compound; space group; functional; total magnetic moment per atom [μ_B/atom]
calcium titanium vanadium oxide (CaTiV2O8); P2_1/m; r2SCAN; 0.00
Hf2B2N; P-6m2; r2SCAN; 0.00
lead lanthanum telluride (PbLa2Te4); I-42d; r2SCAN; 0.00
platinum titanium nitride (PtTi4N3); P6_3/mmc; r2SCAN; 0.00
Bi2Ge3Se6; P2_1; r²SCAN+D4; 0.00
wurtzite-kesterite Cu2ZnSiS4; -; HSE06; 0.00
ZnSi3P2; I-4m2; HSE06; 0.00
HgBS; R-3m; r²SCAN+rVV10; 0.00
intermetallic PtGa; Pnma; r2SCAN; 0.00
PoTe; P2; r²SCAN+rVV10; 0.00
AgGaSi2As2P2; P-4; r2SCAN; 0.00
LiMgGa2AlTe4; P2_1/c; r²SCAN+rVV10; 0.00
LiCu2Bi7Sb2; R3m; r²SCAN+rVV10; 0.00
copper silver zinc silicide (Cu2Ag6Zn3Si2); I-43m; r2SCAN; 0.00
strontium calcium bismuth fluoride (Sr6CaBi2F10); Cmmm; r2SCAN; 0.00
lithium manganese fluoride (Li2MnF4); Pmmn; r²SCAN+U; 0.00